At the EAM (force field) level, Pd5Ag3 [Cmmm] (+1.6% uniaxial strain along [010], other dimensions held) shows an energy relative to the unstrained cell of 2.128 meV/atom and a uniaxial stress, positive in tension of 2.692 GPa.
At the TM level, phi-In2Ag [I4/mcm] ((110) biaxial strain, ε = -4.5%) (remark: doubtful) shows an energy relative to the unstrained cell of 23.68 meV/atom.
According to r2SCAN+D4, copper(I) tetracyanoborate (CuBC4N4) [P-43m] (uniaxial strain ∥ [001]: -3%) has an energy relative to the unstrained cell of 0.500 meV/atom and a uniaxial stress, positive in tension of -0.332 GPa.
At the mBEEF level, BiScBa2O6 [R-3] (under biaxial strain of +2% in the (0001) plane, other dimensions fixed) shows an energy relative to the unstrained cell of 10.01 meV/atom and a mean in-plane stress, positive in tension of 5.598 GPa.
According to GFN1-xTB (tight binding), PbGe8Si3 [P3m1] (+1.5% shear deformation between [1-100] and [11-20]) has an energy relative to the unstrained cell of 0.342 meV/atom and a shear stress of 0.364 GPa.
According to r²SCAN, Zn4SeS2Te [Cm] (+2.4% uniaxial strain along [100]) has an energy relative to the unstrained cell of 3.252 meV/atom and a uniaxial stress, positive in tension of 1.945 GPa.
At the DFT-LDA level, SnSb2S2Te2 [R3m] (+2.4% strain along [1-100], no Poisson relaxation) shows an energy relative to the unstrained cell of 4.305 meV/atom and a uniaxial stress, positive in tension of 2.152 GPa.
According to HSE, Al2In3N2P3 [R3m] (uniaxial strain ∥ [1-100]: +2.4%) has an energy relative to the unstrained cell of 4.292 meV/atom and a uniaxial stress, positive in tension of 3.050 GPa.
At the r2SCAN+D4+SOC level, Li2Rb2TeSe [Imma] (uniaxial strain ∥ [001]: +2%) shows an energy relative to the unstrained cell of 0.877 meV/atom and a uniaxial stress, positive in tension of 0.468 GPa.
At the CHGNet 0.3.0 (machine-learned potential) level, RbY2InS4 [P-6m2] (-2% biaxial strain in the (11-20) plane) shows an energy relative to the unstrained cell of 3.149 meV/atom and a mean in-plane stress, positive in tension of -0.912 GPa.
According to MS2, AlCdSbSe [R3m] ((0001) biaxial strain, ε = -1%) has an energy relative to the unstrained cell of 1.955 meV/atom and a mean in-plane stress, positive in tension of -1.076 GPa.
At the GGA-PBEsol level, AlGaN2 [R3m] (uniaxial strain ∥ [11-20]: -1%) shows an energy relative to the unstrained cell of 1.055 meV/atom and a uniaxial stress, positive in tension of -3.028 GPa.
At the GGA-PBEsol level, barium zirconate (BaZrO3) [I4/mcm] (+1.5% shear deformation between [110] and [001]) shows an energy relative to the unstrained cell of 0.804 meV/atom and a shear stress of 1.227 GPa.
According to r²SCAN, Sn2SiGe5 [Cm] ((001) biaxial strain, ε = +3%) has an energy relative to the unstrained cell of 17.28 meV/atom and a mean in-plane stress, positive in tension of 3.479 GPa.
According to rVV10, Pb2MgI6 [C2/m] (uniaxial strain ∥ [010]: -1.5%) has an energy relative to the unstrained cell of 0.680 meV/atom and a uniaxial stress, positive in tension of -0.375 GPa.
According to optB88-vdW, Mg2SiO4 [Fd-3m] (-3.6% biaxial strain in the (001) plane) has an energy relative to the unstrained cell of 30.21 meV/atom and a mean in-plane stress, positive in tension of -15.20 GPa.
At the GGA-PBEsol level, corundum-type indium oxide (under biaxial strain of +1.5% in the (11-20) plane, other dimensions fixed) shows an energy relative to the unstrained cell of 6.187 meV/atom and a mean in-plane stress, positive in tension of 5.011 GPa.
According to DFT-LDA, ZnCd3S3Te [P3m1] ((0001) biaxial strain, ε = -3%) has an energy relative to the unstrained cell of 13.89 meV/atom and a mean in-plane stress, positive in tension of -3.061 GPa.
According to r²SCAN, rutile tin dioxide [P42/mnm] ((110) biaxial strain, ε = -3%) has an energy relative to the unstrained cell of 42.29 meV/atom and a mean in-plane stress, positive in tension of -19.32 GPa.
According to PET-OMAD-S (machine-learned potential), magnesium boron nitride (Mg3BN3) [P4/mmm] (uniaxial strain ∥ [001]: +1%) has an energy relative to the unstrained cell of 0.780 meV/atom and a uniaxial stress, positive in tension of 2.382 GPa.
At the PET-OMAD-S+D3(BJ) (machine-learned potential) level, Ga3InTe3S [P3m1] (under biaxial strain of +2% in the (0001) plane, other dimensions fixed) shows an energy relative to the unstrained cell of 6.589 meV/atom and a mean in-plane stress, positive in tension of 1.857 GPa.
At the MS2 level, zincblende cadmium telluride [F-43m] (uniaxial strain ∥ [110]: +0.8%) shows an energy relative to the unstrained cell of 0.252 meV/atom and a uniaxial stress, positive in tension of 0.308 GPa.
At the DFT-LDA level, Cu2BaGeSe4 [I222] ((001) biaxial strain, ε = +0.75%) shows an energy relative to the unstrained cell of 0.646 meV/atom and a mean in-plane stress, positive in tension of 0.604 GPa.
At the PET-OMAD-S (machine-learned potential) level, GaAl2B2P5 [Cm] (+4.5% strain along [010], no Poisson relaxation) shows an energy relative to the unstrained cell of 17.28 meV/atom and a uniaxial stress, positive in tension of 7.263 GPa.
At the Stillinger-Weber (force field) level, Cd5SeTe4 [R3m] (-3% biaxial strain in the (0001) plane, other dimensions held) shows an energy relative to the unstrained cell of 20.37 meV/atom and a mean in-plane stress, positive in tension of -3.479 GPa.
At the GGA-PBEsol level, Al2GaInN4 [R-3m] (uniaxial strain ∥ [0001]: -2%) shows an energy relative to the unstrained cell of 6.198 meV/atom and a uniaxial stress, positive in tension of -10.12 GPa.
According to r²SCAN, Nb2SrBa3O9 [P-3m1] ((0001) biaxial strain, ε = +2.4%) has an energy relative to the unstrained cell of 10.22 meV/atom and a mean in-plane stress, positive in tension of 4.328 GPa.
At the r2SCAN+D3(BJ) level, IrLaH6 [R-3m] ((11-20) biaxial strain, ε = +2.4%) shows an energy relative to the unstrained cell of 5.067 meV/atom and a mean in-plane stress, positive in tension of 3.561 GPa.
According to rVV10, gamma-indium monoselenide (+1.12% shear deformation between [1-100] and [11-20]) has an energy relative to the unstrained cell of 0.241 meV/atom and a shear stress of 0.225 GPa.
At the DFT-LDA level, sodium zinc arsenate (NaZnAsO4) [I-4] (uniaxial strain ∥ [100]: -2%) shows an energy relative to the unstrained cell of 0.577 meV/atom and a uniaxial stress, positive in tension of -0.582 GPa.
According to GGA-PBEsol, LiYS2 [I41/amd] (+1.6% biaxial strain in the (001) plane) has an energy relative to the unstrained cell of 5.354 meV/atom and a mean in-plane stress, positive in tension of 2.601 GPa.
According to rev-vdW-DF2, silicon phosphide (SiP) [R-3m] ((0001) biaxial strain, ε = +2%) has an energy relative to the unstrained cell of 9.533 meV/atom and a mean in-plane stress, positive in tension of 3.644 GPa.